Simulation summary

formula	symmetry	system	theory	result
TiPtSe4	P-3m1	Sc substituting for Ti, 1 in 4	r²SCAN+rVV10	density of states within about 0.4 eV of the Fermi level 0.175 states/eV per atom
monoclinic NiPt3Si4	Pm	Si-site As (As_{Si}) (next to 1 Ni, 5 Pt and 2 Si), 25% As	r²SCAN+rVV10	density of states within about 0.4 eV of the Fermi level 0.314 states/eV per atom
rhombohedral YbTlSSe	R3m	neutral Tl vacancy (V_{Tl}), 28-atom cell	DFT (r2SCAN)	density of states within about 0.4 eV of the Fermi level 1.378 states/eV per atom
orthorhombic Sr7CaIn2Bi2	Fmm2	-	SCAN	density of states within about 0.4 eV of the Fermi level 0.664 states/eV per atom
monoclinic ordered Si0.5Ge0.2Sn0.3	Cm	-	DFT-PBEsol	density of states within about 0.4 eV of the Fermi level 0.100 states/eV per atom
trigonal CrSeTe	P3m1	neutral antisite Se on the Te sublattice (Se_{Te}), 27-atom cell	rev-vdW-DF2	density of states within about 0.4 eV of the Fermi level 0.542 states/eV per atom; spin polarisation near the Fermi level 56.40 %; net spin moment of the cell 20.95 μB; largest spin moment on one atom 2.593 μB
ThCr2Si2-type LaCo2P2	-	neutral P vacancy (V_{P}), 25-atom cell	DFT-PBEsol	density of states within about 0.4 eV of the Fermi level 0.797 states/eV per atom; net spin moment of the cell 0.002 μB; largest spin moment on one atom 0.001 μB
cubic LiRhAl2	Fm-3m	neutral Rh vacancy (V_{Rh}), 32-atom cell	DFT-PBEsol	density of states within about 0.4 eV of the Fermi level 0.358 states/eV per atom
PtNi3Si4	P4mm	Co substituting for Ni (site 2 of 3), 8.33% Co	WC	density of states within about 0.4 eV of the Fermi level 0.251 states/eV per atom
monoclinic TiMoAl6	C2/m	neutral Al vacancy (V_{Al}) (next to 8 Al, 2 Mo and 2 Ti), 24-atom cell	DFT (r2SCAN)	density of states within about 0.4 eV of the Fermi level 0.376 states/eV per atom
hexagonal La2TiMoN4	P-6m2	neutral antisite Ti on the Mo sublattice (Ti_{Mo}), 32-atom cell	LDA (VWN)	density of states within about 0.4 eV of the Fermi level 0.237 states/eV per atom
tetragonal WGeSi	I4mm	-	DFT-PBE	density of states within about 0.4 eV of the Fermi level 0.196 states/eV per atom